First-principles data

The (112) surface of Mg2Cu2SnGe (P-4m2) was studied in r2SCAN+rVV10, where its work function equals 4.3 eV.

Within r2SCAN, monoclinic MgTe7 (C2) is found to have a density of 5.29 g/cm³, an energy above competing phases of 66 meV/atom and a cohesive energy of 2.40 eV/atom.

Zn13Sb8As2 (C2) (temperature: 300) was studied in Boltzmann equation in PET-MAD, on a structure that the potential relaxed and DFT didn't, where its mean width of the phonons, as a share of their frequency, at 300 K by the Boltzmann equation in a learned potential equals 10.90 %.

cubic Ti3PtN (Pm-3m) was studied in r2SCAN, where its shear modulus equals 113 GPa and its Young's modulus equals 289 GPa.